Calculated properties

With PET-MAD-S 1.6 (machine-learned potential), we obtain for the monoclinic Pb6S2SeTe3(010) surface in #12 (d_slab = 19.7 Å) a surface energy of 0.36 J/m2.
With r2SCAN, we obtain for the Ca_Mg defect in cubic Mg2Pt6B in #225 (substitution level 1/8) a substitution energy of -0.43 eV.